DFT results

formula	symmetry	functional	result
tetragonal BaBi4Ti4O15 (barium bismuth titanate)	I4/mmm, tetragonal	r2SCAN	bulk modulus −V(∂P/∂V) 144 GPa
orthorhombic Li2VBr4	Cmmm, orthorhombic	r2SCAN+U	largest sphere-integrated spin magnetic moment 2.59 Bohr magnetons
orthorhombic Fe5Pt6Cu	Cmmm, orthorhombic	r2SCAN	shortest Fe–Pt bond length 2.64 angstrom; shortest Pt–Cu bond length 2.64 angstrom
orthorhombic NaCd2F5	Cmcm, orthorhombic	r2SCAN	energy offset between the first and second valence bands 0.09 eV
tetragonal Sc4IrCu3	P4/mmm, tetragonal	r2SCAN	unscreened plasma energy of the conduction electrons 4.81 eV; lowest bare plasma energy over all polarisations 4.73 eV; lowest plasmon frequency 13.17 eV; Q_LSP (−ε′/ε″) at 633 nm 0.19; solar absorptance of an opaque sample 41 %; luminous transmittance T_lum for a 10 nm thin film 45 %
tetragonal TaNbMo6	P4/mmm, tetragonal	r2SCAN	density of states at the Fermi energy including spin-orbit interaction 0.53 per eV per atom
tetragonal Cs3Re2SF10	I4/mmm, tetragonal	HSE06	maximum absolute site-projected moment within Re spheres 1.08 Bohr magnetons; maximum absolute site-projected moment within S spheres 0.12 Bohr magnetons
KAlMo2O8	P-3m1	r2SCAN with spin–orbit coupling	energy separation of the spin-split valence bands 0.00 meV; VB spin-splitting coefficient α 0.00 eV Å; CB spin splitting 0.00 meV; spin-splitting coefficient α_CB 0.00 eV Å
monoclinic Li3CuZr2S6	C2/m, monoclinic	r2SCAN	Zr quadrupolar coupling constant C_Q (absolute value) 3.54 MHz; highest zero-field quadrupole resonance frequency of the Zr nuclei 1.06 MHz
hexagonal La2Pd7In12	P-6, hexagonal	r2SCAN	shortest Pd–In bond length 2.66 angstrom; shortest La–Pd bond length 3.40 angstrom; shortest La–In bond length 3.42 angstrom
monoclinic Mg2AgAu3	C2/m, monoclinic	r2SCAN	average volume per atom 17.6 A^3/atom
monoclinic Gd2HfO5	C2/c, monoclinic	r2SCAN	shortest Hf–O bond length 2.07 angstrom; shortest Gd–O bond length 2.21 angstrom
rhombohedral Ra2ScWO6	R-3m, rhombohedral	r2SCAN+U shifted to the HSE06 gap	ordinary-ray index of refraction at a wavelength of 589 nm 2.08; n_c(589 nm) 2.09
BaNi2Si2	I4/mmm	r2SCAN	absorption cross section per unit volume of a small sphere in water from 400 to 700 nm 29 μm²/μm³; absorption cross section per unit volume of a small sphere in water from 700 to 1350 nm 6.8 μm²/μm³
V5Ga2C3	R-3m	r2SCAN	G-modulus 143 GPa; Young's modulus 348 GPa; Poisson's ratio σ 0.22; crystal density 6.38 g/cm^3; bulk modulus −V(∂P/∂V) 204 GPa; A_U 0.11
monoclinic LaGa2Al3	C2/m, monoclinic	r2SCAN	computed band-gap energy 0.00 eV